{"formula": "the aqueous cleavage of the Ta-O bond of TaO(OH)2-OTaO(OH)2 (a cluster model of Ta2O5) by HCl", "case": "3 further explicit waters, etchant at 1 mol/L, its parts already together, a path on which the metal first binds the new group", "xc": "PBE0-D3(BJ)/SMD//B3LYP-D4", "remark": "this method missed its lab check; rough, as its top isn't a saddle; the metal has fewer neighbors than in many solids, so may react far more easily than its film; the metal may hold too few waters; ωB97M-V's barriers on metals are below measured ones; forms with a further bridge, which can be much lower, were left out", "activation free energy at 25 °C (largest rise from the reactants or any earlier minimum) [kJ/mol]": 39.2, "lg(k/s⁻¹) per bond from Eyring theory at 25 °C and c(preassociated etchant) = 1 mol/L": 5.9}
{"formula": "Si–O bond cleavage in Si(OSiH3)F2-OSiH3 (a cluster model of SiO2) by F⁻ in aqueous solution", "case": "microsolvated by 3 extra waters, 1 mol/L etchant, associative route", "xc": "ωB97M-V/C-PCM//B3LYP-D4", "remark": "this method missed its lab check", "activation free energy at 25 °C (largest rise from the reactants or any earlier minimum) [kJ/mol]": 61.2, "common logarithm of the transition-state theory (TST) rate per bond per second in 1 molar etchant at 25 °C": 2.1}
{"formula": "aqueous cleavage of the Si-N bond of SiH-NH at a corner of the cage Si4(NH)6, whose other corners bear H (a cluster model of silicon nitride) by acid hydrolysis with H3O⁺", "case": "microsolvated by 3 extra waters, 1 mol/L etchant, associative route", "xc": "PBE0-D3(BJ)/SMD//B3LYP-D4", "remark": "this method missed its lab check; rough, as its top isn't a saddle; ωB97M-V's Si-N barriers are far below those from measured etch rates", "activation free energy at 25 °C (largest rise from the reactants or any earlier minimum) [kJ/mol]": 12.8, "common logarithm of the transition-state theory (TST) rate per bond per second in 1 molar etchant at 25 °C": 10.5}
{"formula": "aqueous hydrolysis of the silicon model compound Si(OH)3-SiH3 at the Si-Si bond", "case": "+3 explicit H2O, pure H2O, associative, not the lowest path found", "xc": "ωB97M-V/C-PCM//B3LYP-D4", "remark": "this method missed its lab check", "activation free energy at 25 °C (largest rise from the reactants or any earlier minimum) [kJ/mol]": 109.9}
{"formula": "the aqueous cleavage of the Si-N bond of Si(NH2)2F-NHSiH3 (a cluster model of silicon nitride) by HF2⁻", "case": "1 further explicit water, etchant at 1 mol/L, an alternative to the lowest path found, associative path", "xc": "DLPNO-CCSD(T)/CBS//B3LYP-D4 plus ωB97M-V/SMD solvation", "remark": "this method missed its lab check; with so few waters the separated reactants lie too high, so the etchant seems too reactive; ωB97M-V's Si-N barriers are far below those from measured etch rates", "activation free energy at 25 °C (largest rise from the reactants or any earlier minimum) [kJ/mol]": 59.0}
{"formula": "the aqueous cleavage of the Ge-Si bond of GeH2(SiH3)-SiH3 (a cluster model of SiGe) by F⁻", "case": "3 further explicit waters, etchant at 1 mol/L, direct path with no adduct", "xc": "DLPNO-CCSD(T)/CBS//B3LYP-D4 plus ωB97M-V/SMD solvation", "remark": "this method missed its lab check; ωB97M-V's barriers for Ge and SiGe are far above those from measured etch rates", "activation free energy at 25 °C (largest rise from the reactants or any earlier minimum) [kJ/mol]": 187.1, "common logarithm of the transition-state theory (TST) rate per bond per second in 1 molar etchant at 25 °C": -20.0}
{"formula": "Si–Si bond rupture by HF in an aqueous medium for silicon modeled as SiH3-SiH3", "case": "microsolvated by 3 extra waters, 1 mol/L etchant, associative route", "xc": "ωB97M-V/C-PCM//B3LYP-D4", "remark": "this method missed its lab check", "activation free energy at 25 °C (largest rise from the reactants or any earlier minimum) [kJ/mol]": 120.0, "common logarithm of the transition-state theory (TST) rate per bond per second in 1 molar etchant at 25 °C": -8.2}
{"formula": "aqueous GeCl3-OGeH3 + HF2⁻ reaction (Ge–O cleavage, GeO2 cluster model)", "case": "associative alternative to the lowest reaction path identified, at 1 M etchant with 3 more explicit waters", "xc": "PBE0-D3(BJ)/SMD//B3LYP-D4", "remark": "this method missed its lab check; rough, as a constrained structure stands in for a saddle", "activation free energy at 25 °C (largest rise from the reactants or any earlier minimum) [kJ/mol]": 43.5}
{"formula": "Ge–O bond cleavage in Ge(OH)3-OSiH3 (a cluster model of SiGe oxide) by NH3 in aqueous solution", "case": "associative alternative to the lowest reaction path identified, at 1 M etchant with 3 more explicit waters", "xc": "r2SCAN-D4/SMD//B3LYP-D4", "remark": "this method missed its lab check", "activation free energy at 25 °C (largest rise from the reactants or any earlier minimum) [kJ/mol]": 67.2}
{"formula": "hydrolysis of the Ge–Si bond in the SiGe cluster model GeH(SiH3)2-SiH3 by H2O in aqueous solution", "case": "3 additional explicit water molecules, pure water, direct pathway without an adduct", "xc": "ωB97M-V/SMD//B3LYP-D4", "remark": "this method missed its lab check; ωB97M-V's barriers for Ge and SiGe are far above those from measured etch rates", "activation free energy at 25 °C (largest rise from the reactants or any earlier minimum) [kJ/mol]": 200.9, "per-bond log10 TST rate (rate in s⁻¹) in water alone at T = 25 °C": -22.4}
{"formula": "the aqueous cleavage of the Al-O bond of Al(OH)2(H2O)-OAl(OH)2(H2O) (a cluster model of Al2O3) by HBr", "case": "3 further explicit waters, etchant at 1 mol/L, its parts already together, an alternative to the lowest path found, a path on which the metal first binds the new group", "xc": "r2SCAN-D4/SMD//B3LYP-D4", "remark": "this method missed its lab check; the metal has fewer neighbors than in many solids, so may react far more easily than its film; the metal may hold too few waters; ωB97M-V's barriers on metals are below measured ones; forms with a further bridge, which can be much lower, were left out", "activation free energy at 25 °C (largest rise from the reactants or any earlier minimum) [kJ/mol]": 51.7}
{"formula": "aqueous oxidation of the Si-H bond of Si(SiH3)2F-H (a cluster model of silicon) by H2O2 with HF", "case": "3 additional explicit water molecules, 1 M preassociated etchant, single-step oxidation", "xc": "PBE0-D3(BJ)/SMD//B3LYP-D4", "remark": "this method missed its lab check", "activation free energy at 25 °C (largest rise from the reactants or any earlier minimum) [kJ/mol]": 90.9, "lg(k/s⁻¹) per bond from Eyring theory at 25 °C and c(preassociated etchant) = 1 mol/L": -3.1}
{"formula": "Si–C bond cleavage in the SiC or SiCO cluster model SiF3-CH2SiH3 by F⁻ in aqueous solution", "case": "microsolvated by 3 extra waters, 1 mol/L etchant, associative route", "xc": "ωB97M-V/C-PCM//B3LYP-D4", "remark": "this method missed its lab check", "activation free energy at 25 °C (largest rise from the reactants or any earlier minimum) [kJ/mol]": 120.0, "common logarithm of the transition-state theory (TST) rate per bond per second in 1 molar etchant at 25 °C": -8.2}
{"formula": "the aqueous cleavage of the Si-O bond of Si(OH)2F-OSi(OH)3 (a cluster model of SiO2) by water", "case": "3 further explicit waters, in pure water, associative path", "xc": "LC-ωPBE-D3(BJ)/SMD//B3LYP-D4", "remark": "this method missed its lab check", "activation free energy at 25 °C (largest rise from the reactants or any earlier minimum) [kJ/mol]": 53.0, "per-bond log10 TST rate (rate in s⁻¹) in water alone at T = 25 °C": 3.5}
{"formula": "the aqueous cleavage of the Si-O bond of Si(OH)3-OSiH3 (a cluster model of SiO2) by water", "case": "6 further explicit waters, in pure water, an alternative to the lowest path found, associative path", "xc": "LC-ωPBE-D3(BJ)/SMD//B3LYP-D4", "remark": "this method missed its lab check", "activation free energy at 25 °C (largest rise from the reactants or any earlier minimum) [kJ/mol]": 77.3}
{"formula": "cleavage of the Si–Si bond in the Si cluster model SiH2(OH)-SiH(SiH3)2 by HF in water", "case": "microsolvated by 3 extra waters, 1 mol/L etchant, associative route", "xc": "ωB97M-V/C-PCM//B3LYP-D4", "remark": "this method missed its lab check", "activation free energy at 25 °C (largest rise from the reactants or any earlier minimum) [kJ/mol]": 77.1, "common logarithm of the transition-state theory (TST) rate per bond per second in 1 molar etchant at 25 °C": -0.7}